DFT results

bare Mo(110), surface Mo atom (bonded to H and 10 Mo; level with the adsorbate-free surface's top heavy atom; one of 2 alike) beside reacted B2H6 (split into B2H5 (on Mo) and H (on Mo)), coverage 0.89 per nm²
functional: PBEsol ΔSCF on r²SCAN+rVV10 geometries
remark: its lab check passed, but had no case like this; other products may be lower
Mo 3d5/2 core-level binding energy relative to EF (calibrated against one experimental peak): 227.72 eV
Mo 3d5/2 CLS relative to the substrate component: -0.18 eV